Calculated properties

When C34H24F6MnN4O8 (space group P-1) is calculated with r2SCAN+rVV10, the volume is 9.6 Å³/atom.
When SrPdZn$_2$ (space group No. 166) is calculated with r²SCAN, the volume is 22.3 Å³/atom.
When YScMgZn (space group P4mm) is calculated with r²SCAN, the volume is 23.0 Å³/atom.
We ran r²SCAN on Cs$_2$KCdF$_5$ (space group No. 71) and found that its volume is 21.6 Å³/atom.